| Compound | Space group | System | Method | Remark | Result |
|---|---|---|---|---|---|
| Ni₂AuInSb | P3m1, #156 | - | MACE-MPA-0 (machine-learned potential) | - | second-order elastic constant C44 37.45 GPa; Poisson's ratio (Hill) 0.337; vL (polycrystal) 3.877 km/s; aggregate shear-wave velocity VS 1.923 km/s; θD^el 247.6 K |
| GdOs₂Si₂ | I4/mmm, #139 | - | DFT-PBEsol | - | mass density 11.89 g cm⁻³; average nearest-neighbor distance 2.543 Å; lattice parameter a 4.134 Å; c 9.704 Å; mean distance between the osmium site and the 4 closest atoms 2.385 Å |
| HfNbTi₂O₈ | Cmm2, #35 | - | WC | - | magnetic moment per atom 0.05 μB per atom |
| RuNiAl₂ | P4/mmm, #123 | (001) biaxial strain, ε = -2% | DFT-PBEsol | - | density of states N(E) averaged over approximately EF ± 0.2 eV 0.347 states/eV per atom; ⟨vF⟩ 5.429 10⁵ m/s; strain energy 11.27 meV atom⁻¹; average in-plane stress (σxx + σyy)/2 (tensile > 0) -7.240 GPa |
| BaSrNI | R3m, #160 | - | DFT-PBEsol | - | lowest optical-branch frequency at the BZ center (negative for an imaginary mode) 57.24 cm⁻¹ |
| CrVO₄ | Pmn2₁, #31 | in the CrNbO₄ lattice | DFT-PBEsol | - | magnetic moment per atom 0.50 μB per atom |
| Si₂CGe | R3m, #160 | uniaxially strained by -1.5% along [0001] | r²SCAN+rVV10 | - | N(EF) 0.156 states/eV per atom; ⟨vF⟩ 6.256 10⁵ m/s; strain energy 2.579 meV atom⁻¹; axial stress under uniaxial loading (tensile positive) -3.951 GPa |
| ordered PbTi₀.₅Hf₀.₅O₃ | Amm2, #38 | - | GW (G₀W₀@PBE) | - | calculated smallest direct gap 2.939 eV |
| beta-Sn₃N₄ | - | - | PET-OMAD-S (machine-learned potential) | without LO-TO splitting | highest-frequency Γ mode without LO–TO splitting 755 cm⁻¹ |
| NbAs | Fm3̄m, #225 | - | DFT (LDA) | - | density of states N(E) averaged over approximately EF ± 0.2 eV 0.856 states/eV per atom; ⟨vF⟩ 5.447 10⁵ m/s |
| Ti2Cl3Br3 | - | sheet | PBE+rVV10L | - | largest local magnetic moment (spin contribution) 0.827 μB |
| half-Heusler TaFeSb | - | (001) biaxial strain, ε = -1% | GLLB-SC | doubtful | me* 0.35 mₑ |